Computed values

r2SCAN-D4/SMD//B3LYP-D4 predicts that the reaction of the OH⁻ anion with GeH2(SiH3)–SiH3 (model compound for SiGe) that cleaves the Ge–Si linkage in water (adduct-free direct pathway, 1 M etchant, 4 added explicit waters) (remark: this method missed its lab check; ωB97M-V's barriers for Ge and SiGe are far above those from measured etch rates) has an overall free-energy barrier ΔG‡ (25 °C, largest climb from the reactants or any earlier minimum) of 126.5 kJ/mol and a base-10 logarithm of the per-bond Eyring rate in s⁻¹ at 25 °C and an etchant concentration of 1 mol L⁻¹ of -9.4.

r2SCAN+rVV10 gives an unsupported 6-cation-layer (111) slab cleaved from ferroelectric o-ZrO2 (Pca21) (polar axis [001], 1×2 slab with 2 OH⁻ added to the positively poled face and 2 H⁺ to the negatively poled face, 2 Zr replaced by Y and 1 O removed per 92 Å² cell, Y in the outermost cation layer of the positively poled face) (remark: not checked against measurements; sensitive to the arrangement of H) a vacuum-level offset of the doped film minus that of the undoped film (positively polarized surface relative to negatively polarized surface) of 0.02 eV.

PBEsol on rescaled r2SCAN geometries gives cleavage along the (100) plane of BaZrO3 (space group Pm-3m) (cubic perovskite, interplanar spacing 2.10 Å at the cleavage plane, asymmetric termination with Zr+O on one face and Ba+O on the other) (remark: not checked against measurements) a peak cohesive stress in unrelaxed cleavage, approximated by the stress at r2SCAN's peak-stress opening of 18.1 GPa.

rev-vdW-DF2//r2SCAN+rVV10 predicts that the reaction O-H* + InMe3 → O-InMe2* + CH4 (first ligand exchange) on hydroxylated wurtzite ZnO(10-10), with 3.0 terminal OH, 3.0 bridging OH and 3.0 H2O per nm² (1.34 nm² cell) (remark: not checked against measurements; other bonds change too) has an E_ads of the unreacted molecule (negative = bound) of -0.80 eV.

r²SCAN gives a Ga atom (bonded to 4 O; to 5 O without the defect; 2.53 Å from the defect) at an O vacancy with one H 4.3 Å away (charge -1; as H on metal; the missing O was bonded to 1 In and 2 Ga; the metals nearest to the vacant site are Ga at 1.6 Å, Ga at 1.7 Å, In at 1.8 Å, Ga at 2.7 Å and Ga at 4.2 Å) in a-InGaO (In:Ga = 1:1) (remark: not checked against measurements; a learned potential made the glass; metals trap two of the electrons, and in HSE06 such forms are almost never as stable as charge +1; without the cell's charged background, about 0.2 eV higher per unit of positive charge; with the core hole its sign may differ) an initial-state contribution to the Ga 1s binding energy shift from the average over Ga atoms in the defect-free film of 0.14 eV and a Ga 1s binding energy shift in the initial-state approximation, relative to the same atom without the defect of 0.04 eV.

DD-RSH-CAM predicts that W at an interstitial site in rock-salt PbSe (space group Fm-3m) (remark: a lower state may be missing; this method missed its lab check on levels) has a zero-phonon line for hole capture in charge state +3 of 0.36 eV, a lattice relaxation energy for hole capture by the +3 charge state of 0.17 eV, a mean phonon energy Eph for capture of a hole by the +3 charge state of 15 meV, a lower bound on the Huang–Rhys factor S for hole capture in charge state +3 of 11.5 and a classical barrier for nonradiative hole capture in charge state +3 of 0.05 eV.

HISS predicts that a substitutional As atom complexed with N at an interstitial site in Si (μ_tot(q = +2) = 0 μB, μ_tot(q = +1) = 1 μB) (remark: one charge is never the lowest (negative U); the pair isn't bound at some charges; this method missed its lab check) has a double donor level (+/2+) above Ev of 0.38 eV and a double donor level (+/2+) below Ec of 1.04 eV.

HSE gives N at an interstitial site in rhombohedral Bi2Te3 (space group R-3m) (using elemental reference phases for the atomic chemical potentials) (remark: a lower state may be missing; not checked against measurements) a formation energy (EF = Eg/2) of 2.92 eV, a stable charge state q at midgap EF of -1 e, a defect formation energy ΔHD,q (q = 0, EF = EV) of 3.25 eV and a defect formation energy ΔHD,q (q = -1, EF = EV) of 3.35 eV.

r²SCAN predicts that a substitutional C impurity at the O site complexed with a substitutional Ga impurity at the Al site in corundum (Al2O3) (charge +2, atom: Ga with 5 O at 1.92 to 2.12 Å and 1 C at 1.98 Å, part of the defect) has a net Bader charge on Ga in the ground state of 1.83 e.

ωB97M-V/SMD//B3LYP-D4 gives the solution-phase oxidation by HO2⁻ of the Si–Ge linkage in SiF3–GeH3 (a cluster mimicking SiGe, with water as solvent) (alternative path (not the lowest found) via multi-step oxidation, 3 extra explicit waters, 1 M etchant) (remark: this method missed its lab check; rough, as a constrained structure stands in for a saddle; ωB97M-V's barriers for Ge and SiGe are far above those from measured etch rates) an overall free-energy barrier ΔG‡ (25 °C, largest climb from the reactants or any earlier minimum) of 62.0 kJ/mol.

r²SCAN gives a Zn atom (bonded to 4 O; 3.46 Å from the defect) at an O vacancy (charge +2; the missing O was bonded to 4 Zn; nearest metals Zn at 2.1 Å, Zn at 2.4 Å, Zn at 2.5 Å, Zn at 3.1 Å and Zn at 3.2 Å) in a-InZnO (In:Zn = 1:5) (remark: such values missed their lab check; a learned potential made the glass; includes a lasting rearrangement of the glass) a nuclear quadrupole coupling constant C_Q of ⁶⁷Zn of 23.0 MHz and an electric-field-gradient (EFG) asymmetry η of 0.54.

r2SCAN+rVV10 predicts that Be+Si co-substituted rocksalt GaN (cation-site fractions: 4.17% Be, 4.17% Si) (stress-free, Ga44Be2Si2N48 SQS supercell, one configuration) has an ECN(Ga) of 5.9, an average bond length of Ga of 2.097 Å, an ECN(Si) of 5.9, an average bond length of Si of 1.949 Å, an ECN(Be) of 3.0 and an average bond length of Be of 1.729 Å.

RPBE on r2SCAN geometries predicts that substitutional Mg on the Ti site in amorphous Ru50Ti50 (unweighted average over sites) (remark: not checked against measurements; a learned potential made the glass; only 1 site gave a value) has a substitutional energy with respect to bulk magnesium and bulk titanium of 1.11 eV.

r²SCAN predicts that Zr at the Ta-terminated Cu(111)/B1-TaN(111) coincidence interface (one solute per 0.72 nm² of interface, lattice-matched at 13:9 surface cells with a 13.9° twist, mismatch strain of -2.3% and -2.3% taken up by TaN) (remark: this method missed its lab check; an idealized interface, with no sites tried inside the TaN; the partner has distorted; the conductor would break within itself first) has a Rice-Wang embrittlement energy per solute atom, signed negative for embrittlers and positive for cohesion enhancers, solute ending up on the Cu fracture surface of 0.00 eV and a ΔW_sep (solute on the Cu fracture surface) of 0.00 J m⁻².

rev-vdW-DF2 gives an ordered monolayer of the carboxylic acid C12H22O2 (R-COOH → RCOO* + ½ H2, R = undec-10-enyl) on unmodified copper (100) (molecular coverage 4.51 nm⁻², 2 per periodic cell) (remark: this kind of calculation missed its lab check; such tilts were far too large) a mean θ_tilt (tail axis to surface normal) of 35 °.

r2SCAN+rVV10 predicts that a C atom (bonded to H and 2 C, and to 2 Mo of the surface; one of 2 alike) of intact adsorbed CpH on bare Mo(110) (coverage 0.89 per nm²) has a C–H bond length of 1.11 Å, a shortest C–C bond length of 1.46 Å, a largest bond length d(C–C) of 1.52 Å, a shortest C(adsorbate)–Mo(surface) bond length of 2.35 Å, a distance from C to the farthest surface Mo atom bonded to it of 2.42 Å and a Δz above the uppermost heavy atom of the adsorbate-free surface of 2.1 Å.

harmonic transition-state theory on RPBE//rev-vdW-DF2 predicts that the reaction Ir(C2H4)2(Cp)* → Ir(C2H4)2* + (Cp)* on Ir(211) precovered with 7.7 O per nm² (1.82 nm² cell) (remark: the barrier may be too high, as the path starts above the reactants' lowest state; a lower path may have been missed; any barrier to entering the layer is left out; DFT didn't follow the whole path; may be too fast, as any rise to the separated fragments isn't counted) has a log10 of the unblocked reaction probability per gas-surface encounter at 300 °C (no blocking by the layer) of -20.2.

r2SCAN+rVV10 predicts that the reaction Si-C + CH3OH → Si-OCH3 + H-C of one molecule with one Si-C bond in amorphous SiC:H dielectric whose H atomic fraction is 42% (represented by Si40C44H60) (a single representative Si–C bond, 1.89 Å, whose attacked Si has 4 C nearest neighbours and whose leaving C has 2 H and 2 Si at angles of 105°, 107° and 115° to it, after the reaction step) (remark: the glass is a bond-switching model; other bonds change too) has an internuclear distance r between the attacked silicon and the leaving carbon of 4.48 Å, a Si(attacked)–O(molecule) distance of 1.86 Å, an internuclear distance r from the transferred H to the O of the attacking molecule of 3.76 Å and a separation between the departing carbon and the hydrogen being transferred of 1.10 Å.

GGA-PBEsol gives the band of the symmetric N-H stretch of weakly hydrogen-bonded NH2 bonded to Si (one mode per cell) at the reacting site after the step N-H* + SiH3(NiPr2) → N-SiH3* + HNiPr2 on β-Si3N4(0001) with 6.0 NH2 and 6.0 NH per nm² (1.5 nm² cell) (remark: not checked against measurements; the product may have lower forms) an infrared intensity I⊥ (per cell, field perpendicular to the surface plane) of 0.3 km/mol.

PBEsol on r2SCAN+rVV10 geometries gives a (100) superlattice of anatase TiO2 and SiO2 (2 and 1 cation planes in turn, stress-free, space group P1, the ideal anatase cell's axes) (remark: not checked against measurements) a mean Born dynamical charge of oxygen in the a direction of -2.65 e, an avg. O Born effective charge (BEC, bb component) of -2.71 e and an average Born effective charge of O along the c axis of -2.37 e.

r2SCAN on r2SCAN+rVV10 geometries predicts that intact adsorbed GaEt3 on bare Co(0001) (coverage 1.19 per nm²) (remark: at best metastable, as a reacted form is lower) has a work function of the adsorbate-covered surface of 4.23 eV.

TASK predicts that an O interstitial defect near the HfO2–GaN(0001) interface (3.3 Å into the GaN from interface 1, the Ga face, (0001), of GaN against HfO2, bonded to 4 Ga at charge +2, bonded to 2 Ga + 1 N at charge 0) (remark: one site in one model; includes a wider rearrangement of the stack; the defect moves or rebonds away from this site; the same calculation in HSE06 missed its lab check) has a defect transition level (+2/+1) above EV of GaN of 1.08 eV and a defect transition level (+1/0) above EV of GaN of 0.99 eV.

HSE06 on r2SCAN geometries predicts that an O atom (bonded to 3 Ga; 3.32 Å from the defect) at an O vacancy (charge 0; the missing O was bonded to 3 Ga; nearest metals Ga at 1.5 Å, Ga at 1.5 Å, Ga at 2.0 Å, Ga at 3.2 Å and Zn at 3.3 Å) in a-GaZnO (Ga:Zn = 5:1) (remark: such values missed their lab check; a learned potential made the glass) has a ¹⁷O quadrupole coupling C_Q (eQV_zz/h) of 6.45 MHz.

PBEsol on HSE06 geometries predicts that Mg on Al's site next to interstitial H in wurtzite AlN (space group P63mc) (charge -1, spin 1/2, about Cs symmetry, nucleus: Al with 4 N at 1.84 to 1.91 Å, 3.9 Å from the atom with the most spin, mean of 2 alike) (remark: this charge is never the stable one; the isotropic part lacks core polarization) has a ²⁷Al isotropic hyperfine coupling constant of 46.3 MHz and a b(²⁷Al) = (A∥ − A_iso)/2 of 3.92 MHz.